First-principles data

## a bilayer of GaSe-type Ga2SSe (Se-Ga-Ga-S from the bottom) on HfS2 in AbC BaaB stacking, sites lettered from the bottom, anions in capitals, strained to a common lattice
rev-vdW-DF2 results
remark: not checked against measurements; sensitive to the choice of valence shells
energy relative to AbC AccA stacking: 14.96 meV per unit cell
interlayer separation measured between the facing planes of atoms: 3.178 angstrom